Relaxed structures from a DFT study of Ti at the Σ11 (332)[1-10] symmetric tilt grain boundary in fcc Cu

They can include metastable forms and reference structures, such as a clean host or a free molecule. Learned potentials proposed many of the starting structures, and made any amorphous part.

A bicrystal and its third vector (Cu247Ti), relaxed in r2SCAN:
248
Lattice="10.1135 0 0 5.0567 11.8591 0.0076 0 0.0155 24.1632" pbc="T T T"
Cu 1.264 0.133 0.597
Cu 3.793 0.139 0.596
Cu 6.321 0.138 0.599
Cu 8.849 0.138 0.596
Cu 2.528 2.305 0.657
Cu 5.057 2.306 0.657
Cu 7.585 2.306 0.657
Cu 10.114 2.305 0.657
Cu 3.793 4.409 1.07
Cu 6.321 4.41 1.069
Cu 8.849 4.409 1.07
Cu 11.378 4.407 1.064
Cu 5.059 6.713 1.408
Cu 7.584 6.713 1.408
Cu 10.113 6.712 1.408
Cu 12.642 6.712 1.408
Cu 6.321 8.958 1.483
Cu 8.849 8.956 1.489
Cu 11.378 8.954 1.492
Cu 13.907 8.956 1.489
Cu 5.056 10.938 2.369
Cu 7.586 10.938 2.369
Cu 10.114 10.938 2.369
Cu 12.642 10.938 2.369
Cu 1.264 1.299 2.703
Cu 3.794 1.297 2.709
Cu 6.321 1.297 2.709
Cu 8.848 1.297 2.709
Cu 2.529 3.443 2.989
Cu 5.058 3.446 2.991
Cu 7.584 3.446 2.991
Cu 10.113 3.443 2.989
Cu 3.794 5.648 3.296
Cu 6.321 5.648 3.298
Cu 8.848 5.648 3.296
Cu 11.378 5.645 3.287
Cu 5.059 7.882 3.574
Cu 7.584 7.882 3.574
Cu 10.113 7.881 3.574
Cu 12.643 7.881 3.574
Cu 6.321 9.933 4.191
Cu 8.849 9.932 4.192
Cu 11.378 9.931 4.19
Cu 13.906 9.932 4.192
Cu 2.527 0.221 4.624
Cu 5.057 0.219 4.63
Cu 7.585 0.219 4.63
Cu 10.115 0.221 4.624
Cu 1.264 2.397 4.927
Cu 3.795 2.401 4.93
Cu 6.321 2.401 4.931
Cu 8.847 2.401 4.93
Cu 2.527 4.583 5.207
Cu 5.057 4.587 5.216
Cu 7.585 4.587 5.216
Cu 10.115 4.583 5.207
Cu 3.792 6.782 5.521
Cu 6.321 6.78 5.523
Cu 8.85 6.782 5.521
Cu 11.378 6.779 5.51
Cu 5.057 8.893 6.029
Cu 7.586 8.893 6.029
Cu 10.115 8.892 6.029
Cu 12.64 8.892 6.029
Cu 8.846 10.997 6.547
Cu 13.91 10.997 6.547
Cu 6.321 10.996 6.551
Cu 11.378 10.993 6.553
Cu 2.53 1.329 6.854
Cu 5.059 1.325 6.862
Cu 7.584 1.325 6.862
Cu 10.113 1.329 6.854
Cu 3.795 3.514 7.142
Cu 6.321 3.516 7.146
Cu 8.848 3.514 7.142
Cu 11.378 3.51 7.139
Cu 2.528 5.682 7.425
Cu 5.056 5.696 7.447
Cu 7.587 5.696 7.447
Cu 10.114 5.682 7.425
Cu 11.378 7.846 7.865
Cu 3.796 7.856 7.862
Cu 6.321 7.856 7.863
Cu 8.846 7.856 7.862
Cu 5.062 9.904 8.505
Cu 7.581 9.904 8.505
Cu 10.109 9.899 8.508
Cu 12.647 9.899 8.508
Cu 1.264 0.279 8.775
Cu 3.788 0.276 8.778
Cu 6.321 0.257 8.791
Cu 8.855 0.276 8.778
Cu 2.529 2.478 9.078
Cu 5.065 2.465 9.083
Cu 7.577 2.465 9.083
Cu 10.113 2.478 9.078
Cu 3.809 4.599 9.371
Cu 6.321 4.622 9.375
Cu 8.833 4.599 9.371
Cu 11.378 4.612 9.372
Cu 10.079 6.787 9.647
Cu 12.677 6.787 9.647
Cu 5.067 6.846 9.688
Cu 7.575 6.846 9.688
Cu 3.827 8.823 10.601
Cu 6.321 8.824 10.612
Cu 8.816 8.823 10.601
Ti 11.378 8.717 10.678
Cu 5.063 11.087 10.676
Cu 7.579 11.087 10.676
Cu 10.1 11.08 10.682
Cu 12.656 11.08 10.681
Cu 1.265 1.539 11
Cu 3.788 1.544 11.004
Cu 6.321 1.538 11.019
Cu 8.855 1.544 11.004
Cu 2.522 3.65 11.43
Cu 5.055 3.641 11.432
Cu 7.587 3.641 11.432
Cu 10.12 3.65 11.43
Cu 3.797 5.814 11.475
Cu 6.321 5.811 11.482
Cu 8.846 5.814 11.475
Cu 11.378 5.862 11.471
Cu 5.063 9.59 12.75
Cu 7.579 9.59 12.75
Cu 11.378 11.738 12.686
Cu 6.321 11.766 12.687
Cu 8.841 11.765 12.688
Cu 13.915 11.765 12.688
Cu 10.093 9.597 12.796
Cu 12.662 9.597 12.796
Cu 3.783 7.481 13.142
Cu 6.321 7.475 13.148
Cu 8.859 7.481 13.142
Cu 11.378 7.48 13.205
Cu 2.523 5.18 13.487
Cu 5.055 5.177 13.491
Cu 7.588 5.177 13.491
Cu 10.12 5.18 13.487
Cu 1.264 2.935 13.57
Cu 3.792 2.936 13.574
Cu 6.321 2.93 13.576
Cu 8.85 2.936 13.574
Cu 2.527 0.959 14.466
Cu 5.058 0.953 14.46
Cu 7.585 0.953 14.46
Cu 10.115 0.959 14.466
Cu 6.321 10.599 14.799
Cu 8.838 10.608 14.815
Cu 11.378 10.602 14.819
Cu 13.918 10.608 14.815
Cu 5.057 8.446 15.073
Cu 7.585 8.446 15.073
Cu 10.107 8.451 15.103
Cu 12.648 8.451 15.103
Cu 3.791 6.245 15.378
Cu 6.321 6.244 15.379
Cu 8.851 6.245 15.378
Cu 11.378 6.232 15.403
Cu 2.53 4.009 15.66
Cu 5.058 4.009 15.66
Cu 7.584 4.009 15.66
Cu 10.113 4.009 15.66
Cu 1.264 1.962 16.289
Cu 3.794 1.962 16.288
Cu 6.321 1.958 16.287
Cu 8.848 1.962 16.288
Cu 5.062 11.677 16.729
Cu 7.58 11.677 16.729
Cu 10.112 11.674 16.727
Cu 12.644 11.674 16.727
Cu 6.321 9.491 17.018
Cu 8.846 9.492 17.025
Cu 11.378 9.491 17.032
Cu 13.91 9.492 17.025
Cu 5.058 7.304 17.3
Cu 7.584 7.304 17.3
Cu 10.114 7.301 17.309
Cu 12.642 7.301 17.309
Cu 3.793 5.11 17.607
Cu 6.321 5.111 17.606
Cu 8.849 5.11 17.606
Cu 11.378 5.103 17.62
Cu 2.529 3.001 18.125
Cu 5.058 3.002 18.124
Cu 7.584 3.002 18.124
Cu 10.113 3.001 18.125
Cu 3.793 0.896 18.647
Cu 6.321 0.896 18.647
Cu 8.849 0.896 18.647
Cu 1.264 0.901 18.653
Cu 5.057 10.56 18.951
Cu 7.585 10.56 18.951
Cu 10.113 10.559 18.952
Cu 12.643 10.559 18.952
Cu 3.793 8.372 19.232
Cu 6.321 8.373 19.232
Cu 8.849 8.372 19.232
Cu 11.378 8.372 19.238
Cu 5.057 6.194 19.531
Cu 7.585 6.194 19.531
Cu 10.114 6.192 19.533
Cu 12.642 6.192 19.533
Cu 3.793 4.043 19.959
Cu 6.321 4.046 19.958
Cu 8.85 4.043 19.959
Cu 11.378 4.04 19.966
Cu 2.53 1.997 20.594
Cu 5.058 1.998 20.592
Cu 7.584 1.998 20.592
Cu 10.112 1.997 20.594
Cu 6.321 11.618 20.867
Cu 8.849 11.619 20.87
Cu 11.378 11.619 20.867
Cu 13.907 11.619 20.87
Cu 5.056 9.413 21.17
Cu 7.586 9.413 21.17
Cu 10.113 9.413 21.173
Cu 12.642 9.414 21.173
Cu 3.793 7.266 21.455
Cu 6.321 7.267 21.456
Cu 8.849 7.266 21.455
Cu 11.378 7.266 21.457
Cu 2.529 5.046 21.786
Cu 5.056 5.045 21.784
Cu 7.586 5.045 21.784
Cu 10.113 5.046 21.786
Cu 3.793 3.071 22.684
Cu 6.321 3.07 22.681
Cu 8.848 3.071 22.684
Cu 11.378 3.068 22.683
Cu 2.527 0.822 22.756
Cu 5.058 0.822 22.755
Cu 7.584 0.822 22.755
Cu 10.115 0.822 22.756
Cu 6.321 10.371 23.089
Cu 8.848 10.373 23.094
Cu 11.378 10.373 23.093
Cu 13.908 10.373 23.094
Cu 5.056 8.267 23.508
Cu 7.586 8.267 23.508
Cu 10.114 8.269 23.509
Cu 12.642 8.269 23.509
Cu 3.792 6.097 23.564
Cu 6.321 6.096 23.561
Cu 8.85 6.097 23.564
Cu 11.378 6.098 23.563
